Calculated properties

- PF₃ overlayer on Pt(111), in-plane cell area 1.29 nm²: rev-vdW-DF2 work function (0.8 per nm²) 5.74 eV, mean Bader charge per adsorbate (0.8 per nm²) 0.28 e, work function (1.6 per nm²) 5.59 eV, mean Bader charge per adsorbate (1.6 per nm²) 0.27 e, work function (2.3 per nm²) 5.47 eV, mean Bader charge per adsorbate (2.3 per nm²) 0.26 e